We ran hybrid DFT (HSE06) on NH4AlGeO4 (space group No. 33) and found that its theoretical direct band gap is 5.87 eV.
We ran r²SCAN+rVV10 on ordered CdSb0.5As0.5 (space group No. 29) and found that its mass per unit volume is 6.71 g/cm³ and its energy relative to the most stable decomposition products is 2 meV atom⁻¹.
When TaRu3C (space group No. 221) is calculated with r²SCAN+rVV10, the cell volume per atom is 13.0 Å³ per atom.
We ran DFT (r2SCAN) on the (131) surface of FeCoB (space group Fmmm) and found that its surface energy per unit area is 2.64 J/m².